Simulation summary

Ru3Co5 [Pmm2], -1.5% biaxial strain in the (010) plane by DFT-PBE → calculated VBM–CBM gap 0.00 eV
Hg4Te3Se [P-43m], +1.6% uniaxial strain parallel to [110] by DFT (LDA) → calculated VBM–CBM gap 0.00 eV